First-principles data

Formula; Space group; System; Functional; Remark; Sn 3d BE shift referenced to the tin-on-gallium defect with charge +1 [eV]
InGaZnO4; P2/m, no. 10; magnesium-tin pair (Mg_Zn–Sn_In), Ga and Zn ordered in rows, charge +1, on the In site with 6 O at 2.17 to 2.23 Å, atom: Sn with 6 O at 2.08 to 2.13 Å, part of the defect; PBEsol ΔSCF on r²SCAN geometries; such values missed their lab check, which had only other elements; -0.28